| crystal | space group | case | method | remark | result |
|---|---|---|---|---|---|
| Lu3Ga5O12 | Ia-3d | Zr on Lu's site | r2SCAN with HSE06 band edges | further charges may be stable | no. of unpaired electrons for defect charge +1 0.00; no. of unpaired electrons for defect charge 0 1 |
| AgZn2AlS4 | I-42m | Ni on Zn's site | r2SCAN with HSE06 band edges | - | no. of unpaired electrons for defect charge +1 3; no. of unpaired electrons for defect charge 0 2; no. of unpaired electrons for defect charge -1 1 |
| tetragonal ZnGa2Se4 (zinc gallium selenide) | P-42m | Li(Zn) | r2SCAN with HSE06 band edges | further charges may be stable | no. of unpaired electrons for defect charge 0 1; no. of unpaired electrons for defect charge -1 0.00 |
| Ti2Ni2GaSb | I-42d | Ni vacancy | r2SCAN with HSE06 band edges | - | no. of unpaired electrons for defect charge +1 1; no. of unpaired electrons for defect charge 0 0.00 |
| SrMgF4 | Cmc21 | Al on Mg's site | r2SCAN with HSE06 band edges | - | no. of unpaired electrons for defect charge +1 0.00; no. of unpaired electrons for defect charge 0 1; no. of unpaired electrons for defect charge -1 0.00 |
| CaAlSiO4F | C2/c | Si vacancy | r2SCAN with HSE06 band edges | further charges may be stable | no. of unpaired electrons for defect charge +3 1; no. of unpaired electrons for defect charge +2 0.00; no. of unpaired electrons for defect charge +1 1; no. of unpaired electrons for defect charge 0 2; no. of unpaired electrons for defect charge -2 0.00; no. of unpaired electrons for defect charge -3 1 |
| cubic AgSbF6 (silver hexafluoroantimonate) | Ia-3 | Ge(Sb) | r2SCAN with HSE06 band edges | further charges may be stable | no. of unpaired electrons for defect charge 0 1; no. of unpaired electrons for defect charge -1 0.00 |
| orthorhombic vanadium(V) oxide | Pmmn | Cl(O), site 4e at 0.25 0.1 0.49 | r2SCAN+rVV10 with HSE06 band edges | further charges may be stable | no. of unpaired electrons for defect charge +1 0.00; no. of unpaired electrons for defect charge 0 1 |
| matlockite-type neodymium oxychloride | - | C(O) | r2SCAN with HSE06 band edges | further charges may be stable | no. of unpaired electrons for defect charge +4 0.00; no. of unpaired electrons for defect charge +3 1; no. of unpaired electrons for defect charge +2 0.00; no. of unpaired electrons for defect charge +1 1; no. of unpaired electrons for defect charge 0 2; no. of unpaired electrons for defect charge -1 1 |
| orthorhombic BaSnS3 (barium tin sulfide) | Pnma | F(S), site 4c at 0.21 0.25 0.79 | r2SCAN+rVV10 with HSE06 band edges | - | no. of unpaired electrons for defect charge +1 0.00; no. of unpaired electrons for defect charge 0 1; no. of unpaired electrons for defect charge -1 0.00 |
| tellurium-I | - | Br(Te) | r2SCAN+rVV10 with HSE06 band edges | - | no. of unpaired electrons for defect charge +1 0.00; no. of unpaired electrons for defect charge 0 1; no. of unpaired electrons for defect charge -1 0.00 |
| tetragonal Ag6SiO8Se | I41/amd | Vac(Ag), site 8e at 0 0.25 0.11 | r2SCAN with HSE06 band edges | - | no. of unpaired electrons for defect charge 0 1; no. of unpaired electrons for defect charge -1 0.00 |
| ZnAlPSe | R3m | Si on Al's site | r2SCAN with HSE06 band edges | - | no. of unpaired electrons for defect charge +1 0.00; no. of unpaired electrons for defect charge 0 1; no. of unpaired electrons for defect charge -1 0.00 |
| monoclinic Al4SnSe7 (aluminum tin selenide) | Pc | Fe(Al), site 2a at 0.5 0.07 0.0 | r2SCAN+rVV10 with HSE06 band edges | further charges may be stable | no. of unpaired electrons for defect charge 0 5; no. of unpaired electrons for defect charge -1 4; no. of unpaired electrons for defect charge -2 3 |
| monoclinic BaPtCl6 (barium hexachloroplatinate) | C2/c | Ba(i) | r2SCAN+rVV10 with HSE06 band edges | further charges may be stable | no. of unpaired electrons for defect charge +2 0.00; no. of unpaired electrons for defect charge +1 1 |
| monoclinic Ca2Ge3O8 | C2/m | Vac(Ca) | r2SCAN with HSE06 band edges | - | no. of unpaired electrons for defect charge +3 1; no. of unpaired electrons for defect charge +2 2; no. of unpaired electrons for defect charge -1 1; no. of unpaired electrons for defect charge -2 0.00 |